{"compound": "α-cristobalite SiO2(101) with 4.9 single silanols per nm²", "system": "reaction Ga-O-H* + GaMe3 → Ga-O-GaMe2* + CH4 (next cycle's ligand exchange; following O-H* + GaMe3 → O-GaMe2* + CH4 and then O-GaMe2* + H2O → O-GaMe(OH)* + CH4 and then O-GaMe(OH)* + H2O → O-Ga(OH)2* + CH4; the grafted Ga is bonded to one O and one OH of the surface), 1.63 nm² cell", "method": "transition-state theory on r2SCAN+rVV10", "remark": "this method missed its lab check on barriers; a higher saddle may lie on the way; a lower path may exist; the starting surface has a lower form", "log10 of the rate constant of crossing the barrier in s⁻¹ (from the adsorbed state, 300 °C)": 5.4, "log10 of the rate constant of crossing the barrier in s⁻¹ (from the adsorbed state, 400 °C)": 6.6}